the reaction Ru(Me-amd)2(CO)2* → Ru(Me-amd)(CO)2* + Me-amd* on Al-terminated RuAl(100) precovered with 22.3 Ru per nm² (1.61 nm² cell, Me-amd: N,N'-dimethylacetamidinate) was studied in RPBE//rev-vdW-DF2 (remark: the surface itself rearranges; the layer rearranges into a higher form than its reference, and a lower one may exist; the search may have missed a lower arrangement of the layer; no saddle, as the path falls straight to the products; the top lies below the separated reactants or products), where its energy of the proposed path's top relative to the gas-phase reactant equals -3.12 eV.